DFT results

We ran transition-state theory on r2SCAN+rVV10 on bis(ethylcyclopentadienyl)ruthenium adsorbed on a full inhibitor layer of ethanol (bound by EtOH → C2H5O* + ½ H2; 5.9 per nm²), less one molecule per cell, on clean Mo(110) (surface cell area 1.54 nm²) (remark: not checked against measurements; the reference layer relaxed to a lower form; with estimated vibrations) and found that its Arrhenius activation energy of molecular desorption (250 °C) is 0.62 eV, its log10 of the prefactor of molecular desorption in s⁻¹ (250 °C) is 18.2, its log10 of the rate constant of molecular desorption in s⁻¹ (150 °C) is 10.9 and its log10 of the rate constant of molecular desorption in s⁻¹ (250 °C) is 12.3.
When (1-ethyl-1,4-cyclohexadiene)(ethylbenzene)ruthenium adsorbed on amorphous Ta2O5 with 4.7 OH per 100 Å² of surface (surface cell area 1.27 nm²) is calculated with transition-state theory on HSE06-D3(BJ)//r2SCAN+rVV10 (remark: not checked against measurements; one patch of a glass that a learned potential made; the slab has a lower form), the Arrhenius activation energy of molecular desorption (250 °C) is 1.58 eV, the log10 of the rate constant of molecular desorption in s⁻¹ (150 °C) is -0.3, the log10 of the rate constant of molecular desorption in s⁻¹ (250 °C) is 3.3, the log10 of the rate constant of molecular desorption in s⁻¹ (350 °C) is 5.8 and the log10 of the rate constant of molecular desorption in s⁻¹ (450 °C) is 7.5.